added fluorine atom in amorphous Ti₄₂C₁₇N₄₁, single cell, highest saddle of the easiest percolating path, neighbours Ti 1.97, Ti 2.23, N 2.37 Å, no ZPE by PBEsol on rescaled r²SCAN geometries (remark: not checked against measurements; for H in metallic glasses such barriers are mostly above the measured ones; a learned potential made the glass) => activation energy of permeation (per atom, from F2 gas) -1.44 eV, activation energy of diffusion 2.74 eV
added chlorine atom in amorphous TiSi, single supercell, highest TS on the easiest percolation path, d(Ti) = 2.18, 2.24, 2.35 Å, w/o ZPE by r2SCAN (remark: not checked against measurements; one hop may have a higher saddle; for H in metallic glasses such barriers are mostly above the measured ones; a learned potential made the glass) => activation energy of permeation (per atom, from Cl2 gas) 2.45 eV
added nitrogen atom in amorphous Ta₅₀C₂₅N₂₅, in one cell, at the highest saddle of the easiest endless path, with nearby atoms Ta 2.01, C 2.06, Ta 2.09, Ta 2.13 Å away, without zero-point energy by r2SCAN (remark: not checked against measurements; exchange with the host's own atoms wasn't searched, and may be easier; for H in metallic glasses such barriers are mostly above the measured ones; a learned potential made the glass) => activation energy of permeation (per atom, from N2 gas) 1.47 eV
added oxygen atom in amorphous VN, begun with parallel moments, in one cell, at the highest saddle of the easiest endless path, with nearby atoms V 1.85, V 1.94, V 1.98, V 2.13, V 2.17 Å away, without zero-point energy by RPBE on rescaled PBEsol geometries (remark: not checked against measurements; for H in metallic glasses such barriers are mostly above the measured ones; a learned potential made the glass) => activation energy of permeation (per atom, from triplet O2 gas) 0.24 eV
added fluorine atom in amorphous WN, in one cell, at the highest saddle of the easiest endless path, with nearby atoms W 1.99, W 2.13, W 2.14, N 2.26, N 2.27 Å away, without zero-point energy by RPBE on rescaled r²SCAN geometries (remark: not checked against measurements; a cell of the glass isn't fully settled; the settled glass's own saddles weren't calculated, which makes the barrier unsure; for H in metallic glasses such barriers are mostly above the measured ones; a learned potential made the glass) => activation energy of permeation (per atom, from F2 gas) 0.29 eV
an extra H atom in amorphous Ru70Ta30, in one cell, at the highest saddle of the easiest endless path, with nearby atoms Ru 1.68, Ta 1.93, Ta 1.94 Å away, without zero-point energy by r2SCAN (remark: this method missed its lab check on diffusion barriers; for H in metallic glasses such barriers are mostly above the measured ones; a learned potential made the glass) => activation energy of permeation (per atom, from H2 gas) 0.41 eV, activation energy of diffusion 0.52 eV